EuNi3Ge2 (P6/mmm, no. 191) by PBE+U -> largest atomic spin magnetic moment 6.740 μB
Mo2Fe (Fmmm, no. 69), uniaxial strain ε = +1% along [001] by PET-OMat-S (machine-learned potential) -> strain energy 0.770 meV atom⁻¹, σ (uniaxial, tension positive) 1.710 GPa
NiAg (Cmmm) by r2SCAN+rVV10 -> average electron speed at the Fermi level 3.803 10⁵ m/s, largest atomic spin magnetic moment 0.512 μB
IrPt7Si8 (Pm, no. 6) by MACE-MPA-0 (machine-learned potential) -> min. optical phonon freq. at Γ (imag. as negative) 29.84 cm-1
YGaSn (P-62m, no. 189) by LDA -> V/N 22 Å³/atom
SnOS (P2_13, no. 198) by MACE-MPA-0 (machine-learned potential) -> v_L (polycrystal) 4.198 km s⁻¹, transverse wave speed c_T in a polycrystalline solid 1.340 km s⁻¹, Debye temperature Θ_D from the average sound velocity 180.4 K
CuPt-ordered GaAlAs2 (R3m, no. 160) by PBEsol -> density 4.398 g cm⁻³, mean nearest-neighbour distance 2.462 angstrom, lattice parameter along the a axis 4.010 angstrom, cell length c 20.06 angstrom, mean As-site bond distance (CN = 4) 2.466 angstrom
FeCo7 (P4/mmm, no. 123), uniaxial strain ε = -1% along [100] by vdW-DF-C09 -> electronic DOS in a window of about ±0.2 eV centered on the Fermi energy 1.159 states/eV per atom, spin polarization near the Fermi level -57.86 %, largest atomic spin magnetic moment 2.554 μB